Simulation summary

Compound & Symmetry & Case & Method & Remark & Result \\
\hline
clean TiN(100) surface & - & reaction [C4H7O]* + Hf(NMe2)4 → NMe2* + [C4H7O]Hf(NMe2)3* (Hf(NMe2)4 = tetrakis(dimethylamido)hafnium) at a full inhibitor layer of butanal (bound by butanal → C4H7O* + ½ H2; 5.6 per nm²), less one molecule per cell,, supercell area 1.78 nm², p_gas = 10 Pa & transition-state theory on r²SCAN+rVV10 & not checked against measurements; an unconfirmed saddle; with estimated vibrations & log10 of the prefactor of the reaction from the adsorbed state in s⁻¹ at 250 °C 7.8; decadic logarithm of the rate coefficient in s⁻¹ for reaction out of the adsorbed state at 250 °C -6.9 \\
a-Al₂O₃ (7.2 OH/nm²) after the reaction O-H* + Mo(NtBu)2(NMe2)2 → O-Mo(NtBu)2(NMe2)* + HNMe2 & - & H2 adsorbed, 2.22 nm² supercell & transition-state theory on rev-vdW-DF2//r²SCAN+rVV10 & not checked against measurements; one patch of a glass that a learned potential made; the precursor's own reaction is doubtful; the slab has a lower form & log10 of the rate coefficient for molecular desorption in s⁻¹ at 350 °C 13.1; log10 of the rate coefficient for molecular desorption in s⁻¹ at 450 °C 13.0 \\
hydroxylated (101) surface of α-cristobalite SiO₂, 4.9 OH nm⁻², all single silanols & - & reaction O-AlMe2* + H → O-AlMe* + CH4 (ligand's removal by a hydrogen atom; following O-H* + AlMe3 → O-AlMe2* + CH4; the grafted Al is bonded to one O and one OH of the surface), 1.63 nm² surface cell & HSE06-D3(BJ)//r²SCAN+rVV10 & not checked against measurements & adsorption energy before reaction (negative if bound) -0.02 eV; reaction energy with both reactants and products at infinite separation -0.89 eV; reaction energy from separated reactants to adsorbed products, before desorption -1.11 eV; energy of desorption of the gaseous product 0.22 eV \\
CHCHCHCHCC_ads on molybdenum (110) & - & - & optB88-vdW//rev-vdW-DF2 & the same calculation in rev-vdW-DF2 missed its lab check & formation energy with CH₄(g) and H₂(g) as reference states 4.55 eV \\
amorphous In-Ga-O with In:Ga = 2:1 & - & H atom (neighbours In at 1.86 Å (which has 6 O), In at 2.11 Å (3 O); nearest O at 2.47 and 2.62 Å) at an O vacancy holding one H (charge -1; as H on metal; the missing O was bonded to 2 In and 1 Ga; nearest metals In at 1.4 Å, In at 1.9 Å, Ga at 2.2 Å, In at 3.4 Å and In at 3.4 Å) & LAK on r²SCAN geometries & such values missed their lab check, which had only other elements; a learned potential made the glass; metals trap two of the electrons, and in HSE06 such forms are almost never as stable as charge +1 & C_Q (e²qQ/h) of ²H 0.042 MHz; asymmetry η_Q of the quadrupole coupling tensor 0.19 \\
transition state of the gas-phase reaction CoCp(CO)2 + SiH(NH2)3 → CoH(CO)2 + Si(NH2)3(cyclo[CHCHCHCHCH]) & - & triplet path; second reactant: a molecular model of a hydride on nitride; surface modeled: silicon nitride & ωB97X-D3(BJ) & another of the model's groups binds in the highest saddle, which may lie too low & interatomic distance R(Co-C) of the cleaving bond 2.34 Å; Mayer bond order of the breaking Co–C bond 0.55; interatomic distance R(Si-H) of the cleaving bond 1.57 Å; Mayer bond order of the breaking Si–H bond 0.68; r(Co–H) for the bond being formed 1.82 Å; Mayer bond order of the developing cobalt–hydrogen bond 0.27 \\
amorphous In-Zn-O with In:Zn = 1:5 & - & Zn atom (neighbours O at 1.91, 1.99, 2.04 and 2.18 Å; H at 1.73 Å; nearest metal Zn at 2.84 Å; 1.73 Å from the defect) at interstitial H (charge 0; as H on metal; nearest metals Zn at 1.7 Å, Zn at 1.8 Å, Zn at 2.9 Å, Zn at 3.2 Å and Zn at 3.2 Å) & HSE06 on r²SCAN geometries & a learned potential made the glass; the isotropic part lacks core polarization; this form is never the stable one in HSE06 & contact hyperfine coupling to the Zn-67 nucleus -31.0 MHz; smallest-magnitude principal value of the ⁶⁷Zn hyperfine tensor -15.0 MHz; ⁶⁷Zn hyperfine tensor eigenvalue of second-largest magnitude -33.5 MHz; ⁶⁷Zn hyperfine principal value (largest in magnitude) -44.4 MHz \\
an extra In atom in organosilicate glass (SiCOH) with one methyl group to three Si & - & charge +1, Fermi level at mid-gap, mean over cells' lowest sites & r²SCAN+rVV10 on r²SCAN geometries & not checked against measurements; the glass is a bond-switching model & solution energy referenced to bulk In 0.70 eV; solution energy relative to a free In atom -1.94 eV \\
isolated slab with 6 metal-atom layers built from bulk P21/c ZrO₂ in the (100) orientation & - & F substituted for O at 2 F per O, 2 O replaced per 28 Å² on each face & one-shot HSE06 on r²SCAN+rVV10 orbitals and geometries & not checked against measurements & specific surface energy (mean of both faces, relative to the crystal and free HF and H2O at 0 K) -0.86 J m-2; ΔE vs. bulk m-phase (P21/c) and free HF and H₂O at 0 K -246.7 meV per cation; ΔE per O → 2 F exchange vs. the bare slab (HF in, H₂O out, negative if favorable) -2.146 eV; ionisation energy minus that of the adsorbate-free film (taken from the bulk valence band edge, mean of both sides) -0.03 eV \\
amorphous multicomponent oxide with In, Ga and Zn cations in a mole ratio of 1:3:6 & - & 84 O atoms, defect-free quenched configuration #1 & r²SCAN with semicore states & such values missed their lab check; a learned potential made the glass & absolute oxygen-17 quadrupolar coupling C_Q averaged over all oxygen atoms 3.63 MHz; average absolute ¹⁷O NQCC (C_Q) across the 34 sites bonded to 3 metal cations 4.85 MHz; average absolute ¹⁷O NQCC (C_Q) across the 49 sites bonded to 4 metal cations 2.75 MHz \\
amorphous SiOCN with 11% H (modelled as Si40O40N18C10H14) & - & reaction Si-O + NH3 → Si-NH2 + H-O of one molecule with one Si-O bond, mean over 3 typical bonds & PBE0-D3(BJ) on r²SCAN+rVV10 geometries & the same calculation in r2SCAN+rVV10 missed its lab check on reaction energies; the glass is a bond-switching model; at some sites the attacked bond doesn't fully break & net reaction energy E_rxn (reference: molecule in vacuum and empty glass matrix, negative values favorable) 1.57 eV \\
2×1-reconstructed (100) face of silicon with one hydrogen atom chemisorbed on every dimer atom & - & band of the Si-H stretch of SiH bonded to three Si (2 modes per cell) at the reacting site before the step Si-H* + MoO2Cl2 → Si-MoO2Cl* + HCl, cell area 1.2 nm² & PBEsol & not checked against measurements; rough, from few k-points & in-plane infrared intensity I_x + I_y per cell 38 km/mol \\
Si-H bond cleavage in Si(GeH₃)₂(OH)-H (a cluster model of SiGe) by F⁻ in aqueous solution & - & plus 3 explicit H2O, etchant conc. 1 M, proceeding associatively & r²SCAN-D4/SMD//B3LYP-D4 & this method missed its lab check; the change with temperature is unreliable; rough, as its top isn't a saddle & log10 of the Eyring rate constant per bond (s⁻¹) at 80 °C and 1 M etchant -0.5 \\
the reaction Ir(cod)* + O* → Ir(cyclo[CCH2CH2CHCHCH2CH2CH])* + OH* on Ir(211) & - & cod: 1,5-cyclooctadiene & rev-vdW-DF2 & this method missed its lab check & reaction barrier referenced to the separately adsorbed reactants 1.13 eV \\
tetragonal SnNi₂Hf₂ & P4₂/mnm, #136 & r2SCAN-optimized geometry & PBEsol & - & v_F (Fermi-surface average) 3.17 ×10⁵ m/s \\
substitutional tin (Sn_Ga) with additional fluorine near the a-Al₂O₃/a-InGaZnO₄ heterointerface & - & 0.6 angstroms inside the InGaZnO₄ (amorphous) from interface 1 & HSE06 & one site in one model; this method missed its lab check & isotropic 17O hyperfine splitting constant of the atom bearing the most spin density, in the +1 charge state -51.3 MHz \\
the reaction Ru(acac)2(CO)2(g) + 3 HCHO(g) → Ru(s) + 3 C2H2(g) + 9 CO(g) + 7 H2(g) & - & acac: acetylacetonate & ωB97M(2) with measured sublimation enthalpies & the same calculation in ωB97M-V missed its lab check & 298 K reaction enthalpy 12.22 eV \\
β-gallium oxide & C2/m, #12 & substitutional platinum on the gallium site, charge-state-specific ground-state geometry & DD-r²SCAN & not checked against measurements & V_rel (q = +1, E_F = VBM) 2.7 Å3; relaxation volume for q = +1, E_F at the CBM 9.9 Å3; formation energy shift per percent of tensile biaxial (001) strain, q = +1, at E_F = E_V -44 meV/%; dE_f/dε (uniaxial stress ∥ [100], tensile ε > 0, q = +1, E_F = E_VBM) 1 meV/% \\
Ni at the Σ5 (210)[001] symmetric tilt grain boundary in fcc Rh & - & substitutional solute on the Rh site, 6.19 atoms nm⁻² & r²SCAN + Landauer transport & this method missed its lab check on pure metals' clean boundaries; the solute changed the boundary's structure; what a magnetic solute adds depends strongly on the functional; the functionals differ on the solute's moment; may not be converged & segregation-induced change in GB specific resistance 0.138 fΩ m²; area-normalized resistance 0.447 fΩ m²; mean reflection coefficient for electrons 51.3 %; Landauer–Büttiker conductance per unit area 1.148 ×10¹⁵ S/m² \\
splitting of the Ge-Ge bond by H₃PO₄ under aqueous conditions in the GeH₂(GeH₃)-GeH₃ cluster representing germanium & - & 3 additional explicit water molecules, 1 M etchant, direct pathway without adduct formation & r²SCAN-D4/SMD//B3LYP-D4 & this method missed its lab check; ωB97M-V's barriers for Ge and SiGe are far above those from measured etch rates & overall free-energy barrier ΔG‡ (25 °C, largest climb from the reactants or any earlier minimum) 166.1 kJ mol⁻¹; log10 of the Eyring rate constant per bond (s⁻¹) at 25 °C and 1 M etchant -16.3 \\
Br-covered Ge(111) with one adatom bound to each topmost Ge & - & etch step (*Ge)3GeBr + HBr(g) → (*Ge)2GeBr2 + *GeH (HBr breaking the Ge-Ge back bond), 1.25 nm² surface cell & r²SCAN+rVV10 & its k-points omit Γ, so the gap may be too wide & energy of the highest occupied state of the initial slab, referenced to vacuum -5.82 eV; vacuum-referenced lowest unoccupied eigenvalue of the slab prior to the step -4.51 eV \\
reaction Al(CH3CH(CH2)CH3)2(Cp)* → Al(CH3CH(CH2)CH3)2* + (Cp)* on Al-terminated Al3Ti(110) & - & - & harmonic transition-state theory on optB88-vdW//rev-vdW-DF2 & the same calculation in rev-vdW-DF2 missed its lab check on barriers & base-10 logarithm of the forward reaction rate constant in s⁻¹ at 200 °C 10.7; base-10 logarithm of the forward reaction rate constant in s⁻¹ at 300 °C 11.0; base-10 logarithm of the forward reaction rate constant in s⁻¹ at 400 °C 11.2; base-10 logarithm of the per-site reverse rate constant in s⁻¹ at 300 °C and unit coverages 4.3; log₁₀ of the surface reaction probability per collision from the gas phase at 300 °C -0.1 \\
reaction SiHCl₃(g) + Si₂H₆(g) → SiH₃SiHCl₂(g) + SiH₃Cl(g) & - & - & transition-state theory with Eckart tunneling on ωB97M-V//ωB97X-D3(BJ) & not checked against measurements & log₁₀ of the second-order rate constant (cm³ molecule⁻¹ s⁻¹) in the infinite-pressure limit at 100 °C -49.0; log₁₀ of the second-order rate constant (cm³ molecule⁻¹ s⁻¹) in the infinite-pressure limit at 200 °C -41.7; log₁₀ of the second-order rate constant (cm³ molecule⁻¹ s⁻¹) in the infinite-pressure limit at 300 °C -36.9; log₁₀ of the second-order rate constant (cm³ molecule⁻¹ s⁻¹) in the infinite-pressure limit at 400 °C -33.5 \\
wurtzite GaN with Y on 8.33% of the cation sites & - & stress-free, one quasi-random Ga44Y4N48 cell, uniform polarization reversal through the layered hexagonal structure & r²SCAN+rVV10 & - & switched charge density along c divided by two (P_s) 127.2 μC cm⁻²; mean anion travel with respect to the cation sublattice 1.256 Å; path-averaged effective charge of an anion -2.98 e \\
NH₂OH-induced Si-O bond rupture in the Si(OSiH₃)F₂-OSiH₃ cluster model of SiO₂ in aqueous media with the reagent's O as the donor atom & - & plus 3 explicit H2O, etchant conc. 1 M, proceeding associatively & ωB97M-V/SMD//B3LYP-D4 & this method missed its lab check & ΔE_el(separated reactants → reactant complex) -39.2 kJ mol⁻¹; electronic energy of TS1 (Si–O bond formation) relative to the isolated reactants -33.9 kJ mol⁻¹; electronic energy change from the separated reactants to the first intermediate (adduct) -66.4 kJ mol⁻¹; ΔE_el(TS2, Si–O formation) vs. separated reactants -40.8 kJ mol⁻¹; electronic energy of the addition intermediate Int2 relative to the separated-reactant asymptote -63.5 kJ mol⁻¹; electronic energy of TS3 (3 H transfers) relative to the separated reactants -26.2 kJ mol⁻¹ \\
gaseous Os(OH) & - & name: hydroxoosmium & ωB97M-V//ωB97X-D3(BJ) & not checked against measurements; includes a large, rough spin-orbit shift & vertical ionization potential 8.43 eV \\
zinc-blende Ge₀.₅Si₀.₅ & - & copper at an interstitial site, modeled as ordered, q = +1 defects at 1E20/cm³, no phonon scattering by electrons or holes & HSE06 (partly with r²SCAN force constants) + T-matrix and Boltzmann transport & the same calculation in r2SCAN missed its lab check on dopants that give free carriers; the real, disordered material conducts heat much less well & κ_L (300 K, massless defect, IFC perturbation only) 94.2 W m-1 K-1 \\
LuBr₃⁺ → Br⁺ + LuBr₂ in the gas phase & - & - & ωB97M-V//ωB97X-D3(BJ) & not checked against measurements & dissociation energy (T = 0 K) 6.18 eV \\
CsCl-type HgLu & - & r2SCAN-optimized geometry & LAK & - & ρ₀λ product (constant mean free path approximation) 11.8 ×10⁻¹⁶ Ω m² \\
ferroelectric lithium niobate & R3c, #161 & titanium at an interstitial site & r2SCAN & the spin is unsure; a lower state may be missing & number of singly occupied orbitals in the +3 charge state 1; number of singly occupied orbitals in the +2 charge state 0.0 \\
CH₃O on the Al-terminated (001) surface of θ-phase CuAl₂ & - & - & rev-vdW-DF2 & - & nearest-neighbour O_ads–Al_surf distance 1.89 Å; length of the C–H bond in the adsorbed state 1.10 Å; length of the C–O bond in the adsorbed state 1.45 Å \\
HfF₄ (amorphous) & - & reaction Hf* + 4 F* + 2 pyridine(g) → Hf vacancy + HfF4(py)2(g) (py = pyridine) at a top Hf atom (originally bonded to 6 F), 1.39 nm² surface cell & rev-vdW-DF2//r²SCAN+rVV10 & not checked against measurements; one site of one small amorphous model & overall reaction energy per removed atom 0.22 eV \\